First-principles data

Cd₂Mg₃S₃Se₂ (space group Imm2) by PET-OMAD-S (machine-learned potential) → shear modulus (Hill average) 15.56 GPa, Young's modulus (Hill average) 42.54 GPa, Poisson's ratio (Hill average) 0.367, longitudinal speed of sound in a polycrystal 4.473 km/s, transverse speed of sound in a polycrystal 2.049 km/s, elastic Debye temperature 235.9 K